Simulation summary

- V<sub>2</sub>InC in P6<sub>3</sub>/mmc: r2SCAN meta-GGA ρ<sub>ph</sub>(300 K) along the best-conducting direction (r2SCAN) 23.43 μΩ cm, resistivity anisotropy ρ<sub>max</sub>/ρ<sub>min</sub> (r2SCAN) 1.53, phonon-limited resistivity at 77 K from the Ziman formula (r2SCAN) 2.23 μΩ cm, temperature coefficient of resistivity (TCR) due to electron-phonon scattering at room temperature, calculated with r2SCAN 0.427 % per K, Drude relaxation time at room temperature (r2SCAN) 13.6 fs, intraband plasma energy at the r2SCAN level 3.68 eV
- ZrNbN in P4/nmm: r2SCAN meta-GGA ρ<sub>ph</sub>(300 K) along the best-conducting direction (r2SCAN) 21.75 μΩ cm, resistivity anisotropy ρ<sub>max</sub>/ρ<sub>min</sub> (r2SCAN) 1.49, phonon-limited resistivity at 77 K from the Ziman formula (r2SCAN) 2.54 μΩ cm, temperature coefficient of resistivity (TCR) due to electron-phonon scattering at room temperature, calculated with r2SCAN 0.412 % per K, Drude relaxation time at room temperature (r2SCAN) 8.5 fs, intraband plasma energy at the r2SCAN level 4.86 eV
- δ-Ni<sub>2</sub>Al<sub>3</sub> in P-3m1: r2SCAN meta-GGA ρ<sub>ph</sub>(300 K) along the best-conducting direction (r2SCAN) 4.47 μΩ cm, resistivity anisotropy ρ<sub>max</sub>/ρ<sub>min</sub> (r2SCAN) 1.46, phonon-limited resistivity at 77 K from the Ziman formula (r2SCAN) 0.39 μΩ cm, temperature coefficient of resistivity (TCR) due to electron-phonon scattering at room temperature, calculated with r2SCAN 0.413 % per K, Drude relaxation time at room temperature (r2SCAN) 34.1 fs, intraband plasma energy at the r2SCAN level 5.36 eV